Simulation summary

r2SCAN+D4+SOC gives ZnSiF₆ (R3̄) a cell volume per atom of 10.8 Å³ per atom.

HSE06 predicts that AuRaSeF (P4/nmm) has a cell volume per atom of 23.5 Å³ per atom.

PET-MAD-S 1.6 (machine-learned potential) gives WAlN₃ (P2₁/m) a cell volume per atom of 13.1 Å³ per atom.

Stillinger-Weber (force field) gives ordered ZnSe₀.₅Te₀.₅ (P3m1) a cell volume per atom of 25.6 Å³ per atom.

PET-OMat-S (machine-learned potential) predicts that Al₂Cd (Fm3̄m) has a cell volume per atom of 21.5 Å³ per atom.

HSE06 predicts that W₃TaHf₄Si₄ (I4̄2m) has a cell volume per atom of 17.0 Å³ per atom.

HSE06 gives ordered Ga₀.₈Al₀.₂ (C2/m) a cell volume per atom of 17.9 Å³ per atom.

PBEsol predicts that GaInNa₂Se₄ (I4̄) (under 1 GPa) (remark: doubtful: it relaxed to a cell whose proportions differ from the given one's by over 8%) has a cell volume per atom of 26.7 Å³ per atom.

r2SCAN predicts that KNa₂At₃ (P3̄m1) has a cell volume per atom of 40.4 Å³ per atom.

r2SCAN predicts that CaSr₂BN₃ (P4/mmm) has a cell volume per atom of 16.6 Å³ per atom.

PET-OMAD-S (machine-learned potential) predicts that Be₄Cd₂S₅Se (R3m) has a cell volume per atom of 17.8 Å³ per atom.

r2SCAN+rVV10 predicts that Pd₂YMg (P4/mmm) has a cell volume per atom of 18.5 Å³ per atom.